DFT results

Formula, Symmetry, System, Theory, Remark, Result
NaSrGeNbO6, F-43m, -, HSE06 hybrid DFT, -, atomic volume 11.4 Å³/atom
CaRhIn2, Cmcm, -, PBEsol+DMFT, -, computed energy gap 0.00 eV
C8H5IN2O6, P-1, -, HISS+SOC, -, computed minimum direct band gap 3.530 eV
YIr2GeP, I4mm, -, HSE06 hybrid DFT, -, computed energy gap 0.00 eV
VMnFeGa, P42/mmc, -, DFT (PBEsol), -, atomic volume 11.5 Å³/atom
Cs2CrClBr5, I4mm, -2.4% biaxial strain in the (001) plane, r2SCAN meta-GGA, -, unit-cell parameter a 7.053 Å; c-axis lattice parameter 11.74 Å; ρ 4.280 g/cm3; mean nearest-neighbor separation 2.698 Å; shortest Cr–X distance (X in the first shell) 2.345 Å; maximum distance from Cr to its first-shell neighbors 2.524 Å
Ba2TlNbO6, R-3, [0001] axis strained uniaxially by +1.6%, HSE06 hybrid DFT, -, computed minimum direct band gap 3.907 eV; strain energy 1.944 meV per atom; uniaxial stress (tension positive) 2.606 GPa
YWO4, Cmmm, -1.5% (010) biaxial strain, SevenNet-l3i5 (machine-learned potential), -, atomic volume 13.3 Å³/atom
BaSr2Ti3O9, P4/mmm, +2% (100) biaxial strain, DFT (PBEsol), without LO-TO splitting, highest optical phonon frequency at Γ 705 cm-1
Rb2Sc2P2S, I4/mmm, -, PET-MAD-S 1.6 (machine-learned potential), -, C44 9.23 GPa; Poisson's ratio (Hill) 0.229; longitudinal acoustic velocity (polycrystalline average) 4.530 km s⁻¹; v_t (polycrystal) 2.687 km s⁻¹; Debye temperature from elastic wave velocities 290.7 K
Co5CuTi6, Cmmm, -2% biaxial strain in the (100) plane, EAM (force field), -, strain energy 9.032 meV per atom; direction-averaged in-plane stress σ_ip (positive for tension) -5.356 GPa
Mg4SnTe4Se, Cm, -, HSE06 hybrid DFT, -, computed energy gap 2.01 eV